First-principles data

When Al(CH$_{3}$)$_{3}$ on Al$_{3}$Ti(110) with Al termination and an I precoverage of 6.4 per nm² (supercell area of 1.4 nm²) is calculated with rev-vdW-DF2 (remark: this method missed its lab check on clean surfaces; an adsorbed state may be short-lived; the layer has a lower arrangement that the search missed; it binds differently on the clean surface), the change in adsorption energy from the clean surface (positive if weaker) is 0.43 eV.
When a substitutional calcium impurity at the gallium site complexed with a substitutional lithium impurity at the gallium site in beta-gallium oxide (charge 0, spin 1/2, on the Ga site with 4 O at a mean 1.84 Å and the Ga site with 6 O at a mean 2.00 Å, about C1 symmetry, nucleus: Ga with 4 O at 1.79 to 2.00 Å, 2.77 Å from the atom with the most spin) is calculated with PBEsol on HSE06 geometries (remark: the isotropic part lacks core polarization), the isotropic ⁶⁹Ga hyperfine coupling a is -28.6 MHz and the axial ⁶⁹Ga hyperfine coupling b (A∥ = a + 2b) is 1.53 MHz.
When a surface Ti atom (bonded to 6 O; 1.4 Å below the adsorbate-free surface's top heavy atom; one of 2 alike) beside intact adsorbed butanal on hydroxylated anatase TiO2(001), with 4.7 terminal OH per nm² (coverage 0.78 per nm²) is calculated with r2SCAN ΔSCF on r2SCAN+rVV10 geometries (remark: the real surface's full reconstruction is left out; at best metastable, as a reacted form is lower; a bond of the surface opens; less sure for a transition metal in a compound), the core-level Ti 2p3/2 binding-energy shift (relative to the substrate's own line) is 0.09 eV, the initial-state part of the Ti 2p3/2 shift (relative to the substrate's own line) is -0.09 eV and the final-state (screening) part of the Ti 2p3/2 shift (relative to the substrate's own line) is 0.18 eV.
We ran r2SCAN on an H atom (neighbours Ga at 1.66 Å (which has 4 O), Ga at 1.76 Å (4 O); nearest O at 2.27 and 2.28 Å) at interstitial H (charge -1; as H on metal; nearest metals Ga at 1.7 Å, Ga at 1.8 Å, Ga at 2.6 Å, Zn at 2.7 Å and In at 3.1 Å) in a-In–Ga–Zn–O with cation ratio In:Ga:Zn = 1:4:1 (remark: such values missed their lab check, which had only other elements; a learned potential made the glass; usually not the lowest form at this charge) and found that its quadrupole coupling C_Q of ²H is 0.093 MHz and its field-gradient asymmetry η is 0.09.
We ran HSE06 on a substitutional silicon impurity at the boron site complexed with a nitrogen vacancy in c-boron nitride (q = +1, S = 1/2, approximate Cs symmetry) and found that its net spin on all the B atoms is 0.64 electrons, its net spin on all the N atoms is 0.20 electrons and its net spin on all the Si atoms is 0.16 electrons.
When a C atom (bonded to 3 H and N; one of 2 alike) of intact adsorbed HNMe2 on monoclinic HfO$_{2}$($\bar{1}$11) fluorinated to 18.3 F atoms/nm² (adsorbate coverage of 0.76 per nm²) is calculated with r2SCAN ΔSCF on r2SCAN+rVV10 geometries (remark: not checked against measurements; the surface is metastable, as it has a lower form; a bond of the surface opens), the core-level C 1s binding-energy shift (relative to C bonded to 3 H and N in gaseous HNMe2) is 0.22 eV, the initial-state part of the C 1s shift (relative to C bonded to 3 H and N in gaseous HNMe2) is 1.48 eV and the final-state (screening) part of the C 1s shift (relative to C bonded to 3 H and N in gaseous HNMe2) is -1.26 eV.
When the gas-phase silylation reaction IrCl(CO)$_{3}$ + SiH$_{2}$Cl$_{2}$ → Ir(SiHCl$_{2}$)(CO)$_{3}$ + HCl is calculated with ωB97X-D3(BJ), the transition-state entropy at 298 K and 1 bar (relative to the separated reactants, singlet path, step 1 of 2) is -173.5 J/(mol K) and the zero-point contribution to the transition-state enthalpy (relative to the separated reactants, singlet path, step 1 of 2) is 1.7 kJ/mol.
When a substitutional barium impurity at the indium site in ordered In$_{0.125}$Al$_{0.875}$N (space group Cm, No. 8) (alloy with ordered site occupancies) is calculated with r2SCAN with HSE06 band edges + a polaron self-interaction correction (remark: this method missed its lab check on levels), the zero phonon line (electron capture at charge 0) is 2.51 eV, the relaxation energy (electron capture at charge 0) is 0.72 eV, the mean phonon energy (electron capture at charge 0) is 66 meV, the lower bound on the Huang Rhys factor (electron capture at charge 0) is 10.9, the classical barrier to nonradiative capture (electron capture at charge 0) is 1.11 eV and the emission width at 300 K (electron capture at charge 0) is 0.55 eV.